Simulation summary

DFT (r2SCAN) run on LaNi3GaB (space group P-31m), neutral gallium vacancy defect, 36-site supercell finished: DOS within ~0.4 eV of E_F = 0.541 states/eV per atom
DFT-PBEsol run on D019 WIr3 (space group P6_3/mmc), nickel at the iridium position, 1 of 18 replaced finished: DOS within ~0.4 eV of E_F = 0.590 states/eV per atom